DFT results

## MoCl5* + H* → MoCl4* + HCl* on Si-terminated Mo5Si3(110)
RPBE//rev-vdW-DF2 results
remark: this method puts whole depositions too far uphill; a bond is so stretched that an adsorbate may be little more than its pieces
reaction energy (each species adsorbed separately): 0.42 eV